Simulation summary

| Crystal | Space group | Theory | V/N [Å³/atom] |
|---|---|---|---|
| NaSeO₂F | P2₁/m | SevenNet-0 (machine-learned potential) | 16 |
| TiMo2 | P63/mmc | DFT (PBEsol) | 16 |